Task: estimate the r2SCAN meta-GGA result for rhenium on a copper site at a coherent twin boundary (CTB) on (111) in Cu [Fm-3m] (remark: this method missed its lab check).
Answer: change in fault energy per 1% of sites, estimated for a dilute random solid solution 2.2 mJ/m²

Q: What does r2SCAN meta-GGA give for Ge substituting for Ru at the I1 intrinsic stacking fault on (0001) in Ru [P63/mmc] (remark: this method missed its lab check; the reference site may not be converged)?
A: The change in fault energy per 1% of sites, estimated for a dilute random solid solution is -16.8 mJ/m².

Task: estimate the r2SCAN (VASP) result for arsenic on an aluminum site at a coherent twin boundary (CTB) on (111) in Al [Fm-3m] (remark: this method missed its lab check).
Answer: change in fault energy per 1% of sites, estimated for a dilute random solid solution -4.1 mJ/m²

Q: What does r2SCAN meta-GGA give for phosphorus on an iridium site at a coherent twin boundary (CTB) on (111) in Ir [Fm-3m] (remark: this method missed its lab check; a lower structure may be missing)?
A: The change in fault energy per 1% of sites, estimated for a dilute random solid solution is -8.8 mJ/m².

Q: What does r2SCAN (VASP) give for Te_Ag at the (111) intrinsic stacking fault in Ag [Fm-3m] (remark: this method missed its lab check)?
A: The change in fault energy per 1% of sites, estimated for a dilute random solid solution is -4.0 mJ/m².

Task: estimate the r2SCAN meta-GGA result for beryllium on a rhodium site at a coherent twin boundary (CTB) on (111) in Rh [Fm-3m] (remark: this method missed its lab check).
Answer: change in fault energy per 1% of sites, estimated for a dilute random solid solution -6.4 mJ/m²

Q: What does r2SCAN meta-GGA give for Fe_Pt at the (111) intrinsic stacking fault in Pt [Fm-3m] (remark: this method missed its lab check; this method probably overstates the magnetism)?
A: The change in fault energy per 1% of sites, estimated for a dilute random solid solution is -3.5 mJ/m².

Task: estimate the r2SCAN meta-GGA result for Ir on Os's site at the I2 stacking fault on (0001) in Os [P63/mmc] (remark: this method missed its lab check).
Answer: change in fault energy per 1% of sites, estimated for a dilute random solid solution -9.3 mJ/m²

Q: What does r2SCAN (VASP) give for thallium on a gallium site at a coherent twin boundary (CTB) on (111) in GaAs [F-43m] (a rotation twin, charge 0) (remark: not checked against measurements; no larger than its uncertainty)?
A: The change in the fault energy per 1% of sites (of the Ga sites, estimated for a dilute random solution) is -0.1 mJ/m².

Q: What does r2SCAN (VASP) give for Ga_Au at the (111) intrinsic stacking fault in Au [Fm-3m] (remark: this method missed its lab check)?
A: The change in fault energy per 1% of sites, estimated for a dilute random solid solution is -2.7 mJ/m².